Simulation summary

## orthorhombic Zr$_2$Pd$_5$Pt in Pbam, no. 55
r2SCAN results
electronic density of states N(E$_F$) with SO coupling: 0.23 per eV per atom

## orthorhombic RhAuZn$_6$ in Fmmm, no. 69
r2SCAN results
electronic density of states N(E$_F$) with SO coupling: 0.33 per eV per atom

## orthorhombic Ba$_5$PtAg$_2$O in Cmc2$_1$, no. 36
r2SCAN results
electronic density of states N(E$_F$) with SO coupling: 0.53 per eV per atom

## orthorhombic BaMgSn$_2$ in Pnma, no. 62
r2SCAN results
electronic density of states N(E$_F$) with SO coupling: 0.16 per eV per atom

## orthorhombic Hf$_6$Fe$_5$Rh in Immm, no. 71
r2SCAN results
electronic density of states N(E$_F$) with SO coupling: 0.41 per eV per atom
atomisation energy per atom including spin-orbit effects: 5.65 eV atom⁻¹

## orthorhombic Rh$_2$SnP in Pmmn, no. 59
r2SCAN results
electronic density of states N(E$_F$) with SO coupling: 0.43 per eV per atom

## cubic Ti$_3$PtAl$_2$C in Fd$\bar{3}$m, no. 227
r2SCAN results
electronic density of states N(E$_F$) with SO coupling: 0.68 per eV per atom
atomisation energy per atom including spin-orbit effects: 5.80 eV atom⁻¹

## Y2IrSe in R-3m
r2SCAN results
electronic density of states N(E$_F$) with SO coupling: 0.63 per eV per atom